DFT results

With r2SCAN+rVV10, we obtain for CsSi (I41/a) a net magnetization of 0.00 μ_B/atom.

Calculations on Pt3Al7 (Im-3m, No. 229) with r2SCAN meta-GGA yield a net magnetization of 0.00 μ_B/atom.